Calculated properties

Calculations on an O vacancy adjacent to a W-for-Hf substitution in ordered Hf$_{0.5}$Zr$_{0.5}$O$_2$ (No. 7) (polar orthorhombic phase, Hf and Zr in alternate (001) planes, charge +1, spin 1/2, on the O site with 2 Hf and 2 Zr at a mean 2.19 Å, about C1 symmetry, nucleus: Zr with 6 O at 2.06 to 2.23 Å, 3.41 Å from the atom with the most spin) with r2SCAN on HSE06 geometries yield a net spin on the atom (in its Voronoi cell) of -0.018 electrons.
Calculations on Ru on Si's site in 4H-SiC (P63mc) (4H polytype, charge +1, spin 1/2, on the hexagonal site of Si, about C1 symmetry, nucleus: Si with 4 C at 1.87 to 1.92 Å, 3.1 Å from the atom with the most spin) with DD-PBE0 on HSE06 geometries (remark: sensitive to the k-mesh) yield a net spin on the atom (in its Voronoi cell) of 0.018 electrons.
With PBEsol on HSE06 geometries, we obtain for a Si-for-Hf substitution adjacent to a Sc-for-Hf substitution in ferroelectric orthorhombic hafnium oxide (charge 0, spin 1/2, about C1 symmetry, nucleus: Sc with 7 O at 2.03 to 2.57 Å, part of the defect, 2.57 Å from the atom with the most spin) (remark: a lower, rearranged state exists; the electron may be partly the host's own) a net spin on the atom (in its Voronoi cell) of -0.002 electrons.
With HSE06, we obtain for a Cr interstitial defect adjacent to an In substitutional in Si (silicon) (charge 0, spin 5/2, about C3v symmetry, nucleus: Si with 4 Si at 2.35 to 2.36 Å, 4.52 Å from the atom with the most spin, mean of 3 alike) a net spin on the atom (in its Voronoi cell) of 0.009 electrons, a net s spin on the atom (in its PAW sphere) of 0.002 electrons, a net p spin on the atom (in its PAW sphere) of 0.001 electrons and a net d spin on the atom (in its PAW sphere) of 0.001 electrons.